Calculated properties

With r2SCAN+rVV10, we obtain for Rb3Pb2Br2Cl5 [I4/mmm] a main component Vzz of the EFG tensor at Pb of -6.84 ×10²¹ V/m², a Pb quadrupolar asymmetry parameter ηQ of 0.00, a main component Vzz of the EFG tensor at Br of 9.65 ×10²¹ V/m², a Br quadrupolar asymmetry parameter ηQ of 0.00, a magnitude of the Br quadrupole coupling constant of 72.1 MHz and a highest Br NQR frequency of 36.0 MHz.
With r2SCAN+rVV10, we obtain for orthorhombic Rb₂PtAs₂ [Cmcm, No. 63] a main component Vzz of the EFG tensor at As of 14.0 ×10²¹ V/m², an As quadrupolar asymmetry parameter ηQ of 0.16, a magnitude of the As quadrupole coupling constant of 105 MHz and a highest As NQR frequency of 52.9 MHz.
With r2SCAN+rVV10, we obtain for CdI2-type PtO₂ a main component Vzz of the EFG tensor at O of -8.26 ×10²¹ V/m², an O quadrupolar asymmetry parameter ηQ of 0.00, a magnitude of the O quadrupole coupling constant of 5.11 MHz and a highest O NQR frequency of 1.53 MHz.
With DFT (r2SCAN), we obtain for Ba3WO6 [P-1] a main component Vzz of the EFG tensor at W of 4.89 ×10²¹ V/m² and a W quadrupolar asymmetry parameter ηQ of 0.35.
With DFT (r2SCAN), we obtain for triclinic AgPt(PO₄)₂ [P1̄, No. 2] a main component Vzz of the EFG tensor at Ag of -11.6 ×10²¹ V/m², an Ag quadrupolar asymmetry parameter ηQ of 0.27, a main component Vzz of the EFG tensor at P of -2.41 ×10²¹ V/m² and a P quadrupolar asymmetry parameter ηQ of 0.32.
Calculations on orthorhombic CsTlPb₂Cl₆ [Amm2, No. 38] with r2SCAN+rVV10 yield a main component Vzz of the EFG tensor at Pb of 3.99 ×10²¹ V/m² and a Pb quadrupolar asymmetry parameter ηQ of 0.97.
With DFT (r2SCAN), we obtain for tetragonal Y₂Rh₅InB₂ [P4/mbm, No. 127] a main component Vzz of the EFG tensor at B of -0.42 ×10²¹ V/m², a B quadrupolar asymmetry parameter ηQ of 0.81, a magnitude of the B quadrupole coupling constant of 0.416 MHz and a highest B NQR frequency of 0.230 MHz.
With DFT (r2SCAN), we obtain for tetragonal Fe₅Co₄ [I4/mmm, No. 139] a main component Vzz of the EFG tensor at Co of 1.04 ×10²¹ V/m², a Co quadrupolar asymmetry parameter ηQ of 0.81, a magnitude of the Co quadrupole coupling constant of 10.5 MHz and a highest Co NQR frequency of 2.10 MHz.
With DFT (r2SCAN), we obtain for tetragonal ScPd₃Al₂ [P4/mmm, No. 123] a main component Vzz of the EFG tensor at Sc of -2.54 ×10²¹ V/m², a Sc quadrupolar asymmetry parameter ηQ of 0.00, a magnitude of the Sc quadrupole coupling constant of 13.5 MHz, a highest Sc NQR frequency of 2.90 MHz, a main component Vzz of the EFG tensor at Al of 0.24 ×10²¹ V/m² and an Al quadrupolar asymmetry parameter ηQ of 0.00.
Calculations on LaYZr2 [P4mm] with DFT (r2SCAN) yield a main component Vzz of the EFG tensor at La of -3.40 ×10²¹ V/m², a La quadrupolar asymmetry parameter ηQ of 0.01, a magnitude of the La quadrupole coupling constant of 16.9 MHz, a highest La NQR frequency of 3.63 MHz, a main component Vzz of the EFG tensor at Y of 0.48 ×10²¹ V/m² and an Y quadrupolar asymmetry parameter ηQ of 0.04.
With DFT (r2SCAN), we obtain for tetragonal KAgC₂ [P4/mmm, No. 123] a main component Vzz of the EFG tensor at K of 4.28 ×10²¹ V/m², a K quadrupolar asymmetry parameter ηQ of 0.00, a magnitude of the K quadrupole coupling constant of 6.24 MHz, a highest K NQR frequency of 3.12 MHz, a main component Vzz of the EFG tensor at Ag of -38.6 ×10²¹ V/m² and an Ag quadrupolar asymmetry parameter ηQ of 0.00.
Calculations on Eu₂Tc₂O₇ pyrochlore with DFT (r2SCAN) yield a main component Vzz of the EFG tensor at Tc of 5.36 ×10²¹ V/m², a Tc quadrupolar asymmetry parameter ηQ of 0.41, a magnitude of the Tc quadrupole coupling constant of 16.7 MHz and a highest Tc NQR frequency of 2.75 MHz.
With r2SCAN+U, we obtain for tetragonal V₂MoO₆ [P4₂/mnm, No. 136] a main component Vzz of the EFG tensor at V of 4.75 ×10²¹ V/m², a V quadrupolar asymmetry parameter ηQ of 0.18, a magnitude of the V quadrupole coupling constant of 5.98 MHz, a highest V NQR frequency of 1.28 MHz, a main component Vzz of the EFG tensor at Mo of 3.59 ×10²¹ V/m² and a Mo quadrupolar asymmetry parameter ηQ of 0.31.
With DFT (r2SCAN), we obtain for SrGeRuO6 [P-31c] a main component Vzz of the EFG tensor at O of 7.50 ×10²¹ V/m², an O quadrupolar asymmetry parameter ηQ of 0.32, a magnitude of the O quadrupole coupling constant of 4.64 MHz and a highest O NQR frequency of 1.37 MHz.
With DFT (r2SCAN), we obtain for tetragonal Ta₃Zn [P4/mmm, No. 123] a main component Vzz of the EFG tensor at Zn of -1.89 ×10²¹ V/m², a Zn quadrupolar asymmetry parameter ηQ of 0.00, a magnitude of the Zn quadrupole coupling constant of 5.57 MHz and a highest Zn NQR frequency of 1.67 MHz.
With r2SCAN+U, we obtain for orthorhombic RbBaCrO₄ [Pnma, No. 62] a main component Vzz of the EFG tensor at Rb of 2.62 ×10²¹ V/m², a Rb quadrupolar asymmetry parameter ηQ of 0.47, a magnitude of the Rb quadrupole coupling constant of 8.45 MHz, a highest Rb NQR frequency of 4.38 MHz, a main component Vzz of the EFG tensor at Ba of -10.9 ×10²¹ V/m² and a Ba quadrupolar asymmetry parameter ηQ of 0.68.